Calculated properties

| compound | symmetry | system | theory | remark | energy of substitution [eV] |
|---|---|---|---|---|---|
| Nb$_3$B$_4$ | C2/m, monoclinic | substitutional Ag on the Nb site (12-fold site), sublattice concentration 1/15 | HSE06 | - | 5.3 |
| Sc$_2$MoGa$_5$ | I4mm, tetragonal | substitutional Zr on the Sc site, sublattice concentration 1/8 | PET-MAD-S 1.6 (machine-learned potential) | - | 0.1 |
| cubic Laves phase LaAl2 | Fd-3m | Pb substituting for Al, 1 in 32 | PET-OMat-S (machine-learned potential) | - | 0.6 |
| ordered In$_{0.5}$Ga$_{0.5}$P$_{0.375}$As$_{0.625}$ | P3m1, trigonal | substitutional Sn on the P site (next to 3 Ga and 1 In), sublattice concentration 1/9 | LDA | doubtful: it includes the strain energy of another functional's geometry | 1.1 |
| SrCrNiP2 | I-4m2 | Ti substituting for Cr, 1 in 5 | PET-OMat-S (machine-learned potential) | - | -0.8 |
| CdZn$_2$S$_3$ | P6$_3$mc, hexagonal | substitutional Al on the Zn site (site 2 of 2), sublattice concentration 1/16 | r2SCAN | - | 1.0 |
| ordered In$_{0.8}$Al$_{0.2}$Sb | I-4, tetragonal | substitutional Cd on the Al site, sublattice concentration 1/4 | r2SCAN | doubtful | 0.7 |
| HfSn$_2$Se$_6$ | R-3, rhombohedral | substitutional Te on the Se site, sublattice concentration 1/24 | MS-PBEl | doubtful: it includes the strain energy of another functional's geometry | 0.5 |
| AgInSn$_2$ | P4/mmm, tetragonal | substitutional Pb on the Ag site, sublattice concentration 1/9 | r2SCAN+SOC | doubtful: it includes the strain energy of another functional's geometry | 0.3 |
| MgTa$_3$B$_8$ | P6/mmm, hexagonal | substitutional Ca on the Mg site, sublattice concentration 1/4 | PBEsol | - | -0.7 |
| chalcopyrite CuGaSe$_2$ | - | substitutional Ru on the Ga site, sublattice concentration 1/8 | PBEsol | - | 2.5 |
| TlAuSe | C2/m | P substituting for Se, 1 in 12 | PBEsol | - | 1.2 |
| Zr$_4$AuGe | P4/mcc, tetragonal | substitutional Al on the Ge site, sublattice concentration 1/4 | BEEF-vdW | doubtful: it includes the strain energy of another functional's geometry | 1.0 |
| AgCNS | Pnnm | Hg substituting for Ag, 1 in 8 | BLYP | doubtful: it includes the strain energy of another functional's geometry | 1.3 |
| Rb2TaF2Br4 | C2/m | Cl substituting for Br (site 2 of 2), 1 in 16 | r2SCAN | - | -0.4 |
| Ag$_3$Cu$_2$Al$_5$ | Cm, monoclinic | substitutional Si on the Al site (next to 1 Ag, 6 Al and 5 Cu), sublattice concentration 1/15 | HSE06 | - | 0.8 |